crystal	symmetry	system	method	remark	binding energy (positive for attraction) [eV]
NiSi (nickel monosilicide)	Pnma	As_Si–C_Ni pair with C off-center, MnP-type, supercell with 96 lattice sites, 4.22 Å apart after relaxation, sites 3.48 Å apart in the perfect lattice, no host neighbours in common, C next to 4 Si and 1 Ni atoms	r2SCAN	not checked against measurements; may include binding to the vacancy beside C; the interaction reaches far, so further shells and periodic images may matter	-0.083
Ru (elemental ruthenium)	P6₃/mmc	Cu-F complex (substitutional Cu and off-center substitutional F on two Ru sites), 96-site supercell, pair separation 2.19 Å, lattice-site separation 2.71 Å, 3 common host neighbors, F coordinated by 3 Ru	r2SCAN	this method missed its lab check on indium's pairs in Cu and Ag; may include binding to the vacancy beside F	0.376
Mo	Im-3m	Ru-O pair (Ru on Mo's site and interstitial O), 108-site supercell, 1.96 Å apart, sharing no host neighbours, O beside 4 Mo	RPBE on rescaled r2SCAN geometries	not checked against measurements; the interaction reaches far, so further shells and periodic images may matter	0.132
Cu (copper)	Fm-3m	Mn_Cu-B_i pair, 108-site supercell, pair separation 2.06 Å, 4 common host neighbors, B coordinated by 5 Cu	PBEsol on rescaled r2SCAN geometries	not checked against measurements; the lone B has another site of nearly the same energy	0.184